DFT results

1. Ga5P4Sb (R3m): DFT-LDA formation energy per atom -0.32 eV/atom
2. Cd5ZnSSe5 (R3): r2SCAN+SOC (remark: doubtful: it includes the strain energy of another functional's geometry) formation energy per atom -0.78 eV/atom
3. Ti2CO (P4/mmm): RPA@PBEsol (remark: doubtful: it includes the strain energy of another functional's geometry) formation energy per atom -1.79 eV/atom
4. RuZnGaAl (F-43m): MACE-MPA-0 (machine-learned potential) formation energy per atom -0.13 eV/atom
5. BaAs2O4 (R-3m): r2SCAN+D4 formation energy per atom -1.61 eV/atom
6. V4GaC2As (P-6m2): hybrid DFT (HSE06) (remark: doubtful: it includes the strain energy of another functional's geometry) formation energy per atom -0.65 eV/atom
7. CsRbCaCl4 (I4mm): PET-MAD-S 1.6 (machine-learned potential) formation energy per atom -2.51 eV/atom
8. Cd6S5Te (Cm): PET-OMat-S (machine-learned potential) formation energy per atom -0.59 eV/atom
9. LaHf2Zn (P4/mmm): SevenNet-l3i5 (machine-learned potential) formation energy per atom 0.06 eV/atom
10. MgPbS2 (P6_3mc): SCAN+rVV10 formation energy per atom -1.06 eV/atom
11. NiPtCuAl (Pmmm): DFT (r2SCAN) formation energy per atom -0.58 eV/atom
12. CdNbPd2 (P4/mmm): DFT (PBEsol) formation energy per atom -0.39 eV/atom